According to r2SCAN on HSE06 geometries, the O-S pair (O_{i}–S_{O}) in alpha-quartz O2Si [P3221, no. 154] (charge +1, spin 1/2, about C1 symmetry, nucleus: O with 1 S at 1.57 Å and 1 Si at 1.69 Å, 1.57 Å from the atom with the most spin) (remark: in a test radical the isotropic part was over 25% off the all-electron value) has a ¹⁷O isotropic hyperfine coupling constant of -33.4 MHz and a ¹⁷O anisotropic HFCC A_aniso (A∥ = A_iso + 2A_aniso) of -38.5 MHz. At the DD-PBE0 on HSE06 geometries level, Mn on Ga's site next to interstitial Be in wurtzite GaN [P63mc] (charge +1, spin 5/2, about Cs symmetry, nucleus: Mn with 4 N at 1.97 to 2.18 Å and 1 Be at 2.28 Å, part of the defect and with the most spin) (remark: transition-metal guests' couplings missed their lab check; the orbital term is left out, and may be large) shows an A_iso(⁵⁵Mn) of -50.3 MHz and an A_aniso(⁵⁵Mn) (A∥ = A_iso + 2A_aniso) of -1.93 MHz.